{"compound": "Sr6YRh(BO3)6", "space_group": "#148", "system": "600 K", "method": "r2SCAN meta-GGA", "frequency below which heat is carried in 100 nm grains (50%) [cm-1]": 54, "frequency below which heat is carried in 100 nm grains (90%) [cm-1]": 167}
{"compound": "Ca2LaInTe4", "space_group": "#10", "method": "r2SCAN+rVV10", "remark": "without LO-TO splitting", "top optical phonon [cm⁻¹]": 192}
{"compound": "Mg2SnF6", "space_group": "P-31m", "system": "holes", "method": "HSE06+SOC", "highest power factor over relaxation time (300 K) [×10¹⁰ W/(m K² s)]": 10, "highest power factor over relaxation time (600 K) [×10¹⁰ W/(m K² s)]": 30, "highest power factor over relaxation time (900 K) [×10¹⁰ W/(m K² s)]": 41}
{"compound": "melilite-type Ba2MnGe2O7", "method": "r2SCAN+U and HSE06", "remark": "signs depend on the cell's orientation", "piezoelectric stress coefficient (e14) [C/m²]": 0.09, "piezoelectric stress coefficient (e36) [C/m²]": -0.07}
{"compound": "SrCaMgAs2", "space_group": "Cmc21", "system": "electrons", "method": "HSE06+SOC", "Seebeck coefficient at 300 K (doping 1e+18 per cm³) [μV/K]": -388, "Seebeck coefficient at 300 K (doping 1e+19 per cm³) [μV/K]": -198, "Seebeck coefficient at 300 K (doping 1e+20 per cm³) [μV/K]": -62}
{"compound": "PtTiO4", "space_group": "I41md", "method": "r2SCAN meta-GGA", "vibrational free energy (50 K) [meV/atom]": 74, "vibrational free energy (100 K) [meV/atom]": 73, "vibrational free energy (200 K) [meV/atom]": 66, "vibrational free energy (298 K) [meV/atom]": 52, "vibrational free energy (600 K) [meV/atom]": -25, "vibrational free energy (1000 K) [meV/atom]": -181}
{"compound": "HoPtSi", "space_group": "#62", "method": "r2SCAN meta-GGA", "plasma energy (a) [eV]": 3.5, "plasma energy (b) [eV]": 5.1, "plasma energy (c) [eV]": 3.9}
{"compound": "Sc6TeO12", "space_group": "#148", "system": "negative charge carriers (e⁻)", "method": "r2SCAN+SOC", "Seebeck coefficient at 300 K (doping 1e+18 per cm³) [μV/K]": -628, "Seebeck coefficient at 300 K (doping 1e+19 per cm³) [μV/K]": -430, "Seebeck coefficient at 300 K (doping 1e+20 per cm³) [μV/K]": -239, "Seebeck coefficient at 300 K (doping 1e+21 per cm³) [μV/K]": -91}
{"compound": "antiperovskite Sr3SnO", "method": "r2SCAN+SOC", "remark": "The undoped crystal's own electrons and holes change the coefficient by 10 μV/K or more up to 10¹⁹ per cm³ at 300 K, up to 10¹⁹ at 600 K and up to 10²⁰ at 900 K, and the second set's often at heavier doping and lower temperature too. Those values hang on the gap, and on giving electrons and holes the same relaxation time. r2SCAN usually makes a gap too narrow. HSE06 gives these bands no gap", "undoped carriers of each sign (300 K) [per cm³]": 1.6e+18, "undoped carriers of each sign (600 K) [per cm³]": 7.2e+18, "undoped carriers of each sign (900 K) [per cm³]": 1.8e+19}
{"compound": "LaInS3", "space_group": "P21/m", "system": "at 600 K", "method": "r2SCAN+rVV10", "lattice thermal conductivity within one 100 nm grain (a) [W/(m K)]": 1.0, "lattice thermal conductivity within one 100 nm grain (b) [W/(m K)]": 1.4, "lattice thermal conductivity within one 100 nm grain (c) [W/(m K)]": 0.79}
{"compound": "RuSn2", "space_group": "I4/mcm", "method": "r2SCAN meta-GGA", "highest mode slope [cm-1/GPa]": 4.3, "highest mode Gruneisen parameter": 2.49, "least Gruneisen parameter of modes from 50 cm-1": 1.4, "bulk modulus [GPa]": 133}
{"compound": "RbYbO2", "space_group": "#166", "method": "r2SCAN meta-GGA", "energy above hull [meV/atom]": 0.0, "cohesive energy [eV/atom]": 4.82, "density [g/cm³]": 7.35, "formation energy with spin-orbit coupling [eV/atom]": -2.739, "experiment": "density = 7.4 g/cm³"}